Calculated properties

RPBE run on AlN (P63mc), wurtzite, (11-20)[0001] shear, all other stress components relaxed (remark: the same calculation in r2SCAN missed its lab check; in r2SCAN an instability sets in before the peak) finished: ideal shear strength (first peak of the true stress) = 25.6 GPa
DFT-r2SCAN run on HfO2 (P21/c), baddeleyite structure, a < b < c, β = 100°, (011)[100] shear, all other stress components relaxed (remark: this method missed its lab check; the functionals may not fail in the same way; the crystal gives way abruptly) finished: ideal shear strength (first peak of the true stress) = 11.3 GPa